Calculated properties

crystal & space group & system & theory & remark & result \\
\hline
amorphous In-Ga-Zn-O (In:Ga:Zn = 4:1:1) & - & In atom (bonded to 5 O; to 6 O without the defect; 2.77 Å from the defect) at an O vacancy (charge +2; the missing O was bonded to 3 In and 1 Ga; nearest metals Ga at 1.6 Å, In at 2.1 Å, In at 2.5 Å, In at 2.8 Å and In at 3.3 Å) & LAK on r2SCAN geometries & such values missed their lab check, which had only other elements; a learned potential made the glass & quadrupole coupling C_Q of ¹¹⁵In -121 MHz \\
alpha-aluminum oxide & - & complex of an O monovacancy and a H interstitial, lowest-energy structure taken separately for each charge & r2SCAN & not checked against measurements & lowest principal value of the elastic dipole (positive if it expands the crystal) (charge -3, Fermi level at the valence band top) 6.0 eV; middle principal value of the elastic dipole (positive if it expands the crystal) (charge -3, Fermi level at the valence band top) 22.0 eV; highest principal value of the elastic dipole (positive if it expands the crystal) (charge -3, Fermi level at the valence band top) 49.9 eV \\
Q³ α-cristobalite SiO₂(101) surface (4.9 SiOH nm⁻²) & - & band of the Hf-Cl stretch of Cl bonded to Hf (one mode per cell) at the reacting site after the step O-HfCl3* + H2O → O-HfCl2(OH)* + HCl (earlier: HfCl4 binds at O-H and loses Cl as HCl), supercell cross-section 1.6 nm² & r2SCAN+rVV10 & not checked against measurements; the product may have lower forms; less sure, as it couples to atoms that were held & infrared intensity (per cell, field normal to the surface) 38 km/mol \\
CH₂CHCHC adsorbed on the Si-terminated C54 TiSi₂(111) surface & - & - & rev-vdW-DF2 & this method missed its lab check; the surface itself rearranges & formation energy (against CH4(g) and H2(g)) 4.23 eV \\
gas-phase dissociation Ge(OH)(OtBu) → Ge(OH) + OtBu & - & - & B2GP-PLYP-D3(BJ)//ωB97X-D3(BJ) & not checked against measurements & bond dissociation energy at 0 K 4.13 eV \\
gaseous ZnFI & - & name: fluoroiodozinc & r2SCAN-D4//ωB97X-D3(BJ) & not checked against measurements & adiabatic ionization energy 10.13 eV; adiabatic electron affinity 1.26 eV \\
(0001)-oriented β-Si₃N₄ with 6.0 NH₂ and 6.0 NH surface species per nm² & - & band of the symmetric N-H stretch of weakly hydrogen-bonded NH2 bonded to Si (9 modes per cell), supercell cross-section 1.5 nm² & PBEsol & not checked against measurements & infrared intensity (per cell, field normal to the surface) 24 km/mol \\
electron-impact cracking of GaCl(OH₂) gas to GaCl⁺ + H₂O + 2e⁻ & - & - & B2GP-PLYP-D3(BJ)//ωB97X-D3(BJ) & not checked against measurements & thermochemical threshold energy at 0 K 10.13 eV \\
gas-phase dissociation Al(nBu)Cl2 → Al(nBu)Cl + Cl & - & - & r2SCAN-D4//ωB97X-D3(BJ) & not checked against measurements & bond dissociation energy at 0 K 5.04 eV \\
the gas-phase reaction InMe3(NHMe2) → InMe3 + HNMe2 & - & - & CCSD(T)//PBE0-D3(BJ) & - & bond dissociation enthalpy at 298 K 81.9 kJ/mol \\
hydroxylated m-HfO₂(1̄11) with terminal and bridging OH coverages of 2.3 and 2.3 nm⁻² & - & surface O atom (bonded to Hf, and to Hf of the adsorbate; accepting an H bond from O; level with the adsorbate-free surface's top heavy atom) beside the adsorbed product of the step O-Hf(C5H5)(NMe2)2* + H2O → O-Hf(C5H5)(NMe2)(OH)* + HNMe2 (earlier: HfCp(NMe2)3 binds at O-H and loses NMe2 as HNMe2), θ = 0.76 nm⁻² & r2SCAN ΔSCF on r2SCAN+rVV10 geometries & its lab check passed, but had no case like this; the product may have lower forms & core-level O 1s binding energy (from the vacuum level of the adsorbate-free surface, calibrated to one measured line) 534.86 eV; core-level O 1s binding-energy shift (relative to the substrate's own line) -0.34 eV; initial-state part of the O 1s shift (relative to the substrate's own line) -0.38 eV; final-state (screening) part of the O 1s shift (relative to the substrate's own line) 0.04 eV \\
indium gallium zinc oxide (ZnInGaO₄) & R3m & Ta substitutional on Zn, ordered model, q = +3 & PBEsol (partly with r2SCAN force constants) + T-matrix & not checked against measurements; the defect's scattering is probably a little low; a weak resonance can come from the cell's size; the real, disordered material conducts heat much less well & resonant phonon-scattering frequency 2.0 THz \\
TS2 for cleavage of the Si–N bond of Si(NH₂)₂F–NH₂ (silicon nitride cluster model) by aqueous HF & - & 3 further explicit waters, etchant at 1 mol/L, associative path; at this point: Si-N breaks & ωB97M-V/SMD//B3LYP-D4 & - & Si-N Wiberg bond order (bond to the leaving group) 0.05; intrinsic atomic orbital charge on the central Si 1.96 e; intrinsic atomic orbital charge on the leaving N -0.87 e \\
unfunctionalized Cu₂O(111) & - & ordered monolayer of the alcohol C18H38O (R-OH → RO* + H*, R = octadecyl, H* on a surface anion) & rev-vdW-DF2 & this kind of calculation missed its lab check; a non-stoichiometric surface may be more stable; at one density or more, not every molecule is bonded to the surface; at one density or more, protons moved, so the layer isn't quite the equation's product; at one density or more, includes a rearrangement of the surface & packing density with the lowest energy per molecule (out of 3.23 and 4.84) 3.23 molecules/nm² \\
Si-O bond-breaking step in wet etching of low-k SiCOH (modeled by the Si(OSiH₃)₂(CH₃)-OSiH₃ cluster) by aqueous OH⁻ & - & associative attack at 1 molar etchant, with 3 more water molecules included explicitly & r2SCAN-D4/SMD//B3LYP-D4 & this method missed its lab check; the change with temperature is unreliable & log10 of the Eyring rate per bond in s⁻¹ (80 °C, 1 mol/L of etchant) 3.0 \\
amorphous ZrO2 on amorphous Al2O3 & - & O atom (bonded to 3 Al at 1.77 to 1.80 Å; 4.7 Å from the defect's centre; 3.4 Å into the amorphous Al2O3 from the interface) at an O vacancy (charge 0; 5.2 Å into the amorphous Al2O3 from the interface) in a stack & PBEsol ΔSCF on HSE06 geometries & atoms' shifts narrowly missed their lab check; one small model of the interface & core-level O 1s binding-energy shift (relative to the same atom without the defect) -0.10 eV; initial-state part of the O 1s shift (relative to the same atom without the defect) -0.13 eV; final-state (screening) part of the O 1s shift (relative to the same atom without the defect) 0.03 eV \\